Formula, Symmetry, Functional, Remark, Volume [Å³/atom]
Ga2Al3P4As, #44, DFT (PBEsol), -, 20.8
Mn4Ir3PtSn4 intermetallic, #215, TM, not the ground state, 18.9